Simulation summary

With DFT (PBEsol), we obtain for Co$_{Pt}$ in MnFePtNi$_{5}$ (Immm) (1 out of 4) a substitution energy E$_{sub}$ of 0.46 eV. With SevenNet-0+D3(BJ) (machine-learned potential), we obtain for S substituting for Te (site 3 of 3) in Bi2TeSe (P3m1) (1 in 9) a substitution energy E$_{sub}$ of -0.31 eV. With DFT (PBEsol), we obtain for Zn$_{Sb}$ in Ag$_{3}$Pb$_{3}$AuSb (Pmm2) (1 out of 4) (remark: doubtful) a substitution energy E$_{sub}$ of 0.02 eV. Calculations on Ti$_{Nb}$ in SbNbS$_{4}$ (P3m1) (1 out of 4) with DFT (LDA) (remark: doubtful: it includes the strain energy of another functional's geometry) yield a substitution energy E$_{sub}$ of -0.84 eV. Calculations on Sc$_{Ca}$ in CaPtSi$_{3}$ (I4mm) (1 out of 5) with DFT (PBEsol) yield a substitution energy E$_{sub}$ of 0.42 eV. Calculations on Sb$_{Sn}$ (site 3 of 3) in CuSn$_{3}$O$_{4}$ (P4mm) (1 out of 12) with SevenNet-0 (machine-learned potential) (remark: doubtful: it includes the strain energy of another functional's geometry) yield a substitution energy E$_{sub}$ of 0.41 eV. Calculations on I$_{Se}$ (next to 3 Hf) in HfSnSe$_{4}$ (P$\bar{3}$m1) (1 out of 16) with r2SCAN+D3(BJ) yield a substitution energy E$_{sub}$ of 0.54 eV. With PET-MAD-S 1.6 (machine-learned potential), we obtain for a vanadium-on-Nb substitution in Ta$_{3}$NbC$_{4}$ (Pm$\bar{3}$m) (1 out of 4) a substitution energy E$_{sub}$ of 0.25 eV. With DFT (LDA), we obtain for Br substituting for S in CdZn3SeSTe2 (Cm) (1 in 4) (remark: doubtful: it includes the strain energy of another functional's geometry) a substitution energy E$_{sub}$ of 1.08 eV. Calculations on Cl substituting for S in galena (PbS) (Fm-3m) (1 in 16) with DFT (PBE) yield a substitution energy E$_{sub}$ of -0.21 eV. Calculations on Al$_{Si}$ in Si$_{4}$Ge$_{3}$C (P$\bar{4}$3m) (1 out of 16) with PET-OMat-S (machine-learned potential) yield a substitution energy E$_{sub}$ of -0.15 eV. Calculations on As$_{P}$ in P (Cmce) (1 out of 24) with PBE+D3(BJ) yield a substitution energy E$_{sub}$ of 0.18 eV. Calculations on Sb$_{S}$ in Cd$_{3}$SSe$_{2}$ (P$\bar{3}$m1) (1 out of 4) with DFT (r2SCAN) yield a substitution energy E$_{sub}$ of 2.40 eV. Calculations on Ga$_{Ge}$ in HfGeO$_{4}$ (Cmmm) (1 out of 4) with DFT (LDA) yield a substitution energy E$_{sub}$ of 1.22 eV. Calculations on Sn$_{Ge}$ (site 1 of 3) in Ge$_{3}$Si$_{7}$ (Cm) (1 out of 9) with DFT (PBEsol) yield a substitution energy E$_{sub}$ of 0.41 eV. Calculations on As$_{Se}$ in Hg$_{3}$SeTe$_{2}$ (I$\bar{4}$m2) (1 out of 5) with PET-OMat-S (machine-learned potential) yield a substitution energy E$_{sub}$ of 0.91 eV. Calculations on In$_{Sn}$ in half-Heusler HfNiSn (1 out of 8) with PET-OMat-S (machine-learned potential) yield a substitution energy E$_{sub}$ of 0.85 eV. With PET-MAD-S 1.6 (machine-learned potential), we obtain for Sn$_{Al}$ (next to 1 Ga and 3 Se) in a sheet of Al$_{2}$InGaTeSe$_{3}$ (1 out of 8) a substitution energy E$_{sub}$ of 1.43 eV. Calculations on P$_{Si}$ (site 1 of 8) in GeSi$_{4}$ (Cm) (1 out of 24) with vdW-DF-cx (remark: doubtful: it includes the strain energy of another functional's geometry) yield a substitution energy E$_{sub}$ of 0.37 eV. With DFT (PBE), we obtain for N substituting for O (next to 2 Zr) in HfZrO4 (P-4m2) (1 in 16) a substitution energy E$_{sub}$ of 5.50 eV. With DFT (PBEsol), we obtain for Sn$_{In}$ (next to 4 As) in In$_{2}$AlAs$_{2}$Sb (Imm2) (1 out of 10) (remark: doubtful) a substitution energy E$_{sub}$ of 0.57 eV. Calculations on In$_{Al}$ in AgAlTe$_{2}$ (I$\bar{4}$2d) (1 out of 10) with r2SCAN+D3(BJ)-ATM (remark: doubtful: it includes the strain energy of another functional's geometry) yield a substitution energy E$_{sub}$ of 0.29 eV. Calculations on Ge$_{Al}$ (site 1 of 2) in GaAl$_{4}$P$_{5}$ (Cm) (1 out of 12) with SevenNet-0 (machine-learned potential) yield a substitution energy E$_{sub}$ of 1.28 eV. With PET-OMat-S (machine-learned potential), we obtain for S$_{As}$ (site 1 of 3) in In$_{4}$PAs$_{3}$ (R3m) (1 out of 12) a substitution energy E$_{sub}$ of -0.47 eV.